DFT results

compound & symmetry & system & method & result \\
\hline
Co$_{2}$HfSi$_{2}$ & #139 & under uniaxial strain of +1% in the [110] direction & r2SCAN & a 3.714 Å; lattice parameter c 9.524 Å; D$_{calc}$ 8.911 g/cc; average nearest-neighbor distance 2.349 Å; shortest center-to-vertex distance in the Co coordination polyhedron 2.222 Å; longest Co bond length in the first coordination shell 2.222 Å \\
ordered MoReS$_{2.5}$Te$_{0.5}$Se & #6 & ε = +1.5% along [100], all other strain components zero & rVV10 & N(E) within ~0.4 eV of E$_{F}$ 0.470 states/eV per atom; strain energy 1.804 meV/atom; uniaxial stress (tension positive) 1.776 GPa \\